Simulation summary

r²SCAN+SOC run on Zr2ZnIn (#139), (100) surface, 4.3 Å film finished: density of states N(E) averaged over approximately EF ± 0.2 eV = 1.704 states/eV per atom
DFT-LDA run on MnRhCoZn (#216), (110) surface, 4.1 Å film finished: density of states N(E) averaged over approximately EF ± 0.2 eV = 1.516 states/eV per atom, spin polarization P close to the Fermi level = -24.14 %, max. atomic spin moment ms = 3.574 μ_B
r²SCAN+D3(BJ)-ATM run on Ti4SnC2P (#187), (11-20) surface, 7.9 Å film finished: density of states N(E) averaged over approximately EF ± 0.2 eV = 0.428 states/eV per atom
hybrid DFT (HSE06) run on Mo2Zn (P-3m1), (10-10) surface, 11.5 Å film finished: density of states N(E) averaged over approximately EF ± 0.2 eV = 0.550 states/eV per atom
HSE12 run on RhPtPd4 (#12), (001) surface, 4.2 Å film finished: density of states N(E) averaged over approximately EF ± 0.2 eV = 0.803 states/eV per atom
PBEsol+SOC run on YbCr2Si2 (I4/mmm), (100) surface, 5.6 Å film (remark: doubtful; 4f moments left out) finished: density of states N(E) averaged over approximately EF ± 0.2 eV = 0.709 states/eV per atom, max. atomic spin moment ms = 2.300 μ_B, magnitude of the largest atomic orbital magnetic moment = 0.022 μ_B
DFT (r2SCAN) run on Mg6CuZn (#139), (100) surface, 6.6 Å film finished: density of states N(E) averaged over approximately EF ± 0.2 eV = 0.388 states/eV per atom
hybrid DFT (HSE06) run on SrPuO4 (#166) (remark: doubtful) finished: density of states N(E) averaged over approximately EF ± 0.2 eV = 0.189 states/eV per atom, spin polarization P close to the Fermi level = 100 %
DFT (PBEsol) run on ordered Ga0.7Al0.3 (#12), (100) surface, 14.8 Å film finished: density of states N(E) averaged over approximately EF ± 0.2 eV = 0.401 states/eV per atom
DFT (r2SCAN) run on UCu2As2 (#164), (11-20) surface, 4.0 Å film finished: density of states N(E) averaged over approximately EF ± 0.2 eV = 0.444 states/eV per atom, spin polarization P close to the Fermi level = 46.11 %, max. atomic spin moment ms = 2.317 μ_B
OFR2 run on Sc2SiS (#166) finished: density of states N(E) averaged over approximately EF ± 0.2 eV = 0.290 states/eV per atom, avg. Fermi velocity vF = 4.537 10⁵ m/s
DFT (r2SCAN) run on YScAgCu, thin film exposing the (110) face, about 10 Å thick, with Lu for the outermost Y finished: density of states N(E) averaged over approximately EF ± 0.2 eV = 0.863 states/eV per atom
r²SCAN+D3(BJ) run on PdAu4Ag4 (I4/mmm), (001) surface, 8.0 Å film (remark: doubtful: the k-mesh, or the interpolation on it, may be too coarse) finished: density of states N(E) averaged over approximately EF ± 0.2 eV = 0.292 states/eV per atom
DFT (PBEsol) run on MgPtAs (F-43m) finished: density of states N(E) averaged over approximately EF ± 0.2 eV = 0.426 states/eV per atom, avg. Fermi velocity vF = 7.108 10⁵ m/s
hybrid DFT (HSE06) run on WRu3 (#139), (100) surface, 9.5 Å film finished: density of states N(E) averaged over approximately EF ± 0.2 eV = 0.724 states/eV per atom
DFT (PBEsol) run on Hf2ZrNi (#62), (100) surface, 8.8 Å film finished: density of states N(E) averaged over approximately EF ± 0.2 eV = 1.062 states/eV per atom